First-principles data

When Fr4Na4Te3Se (I4mm) is calculated with r2SCAN, the formation energy per atom is -1.21 eV per atom.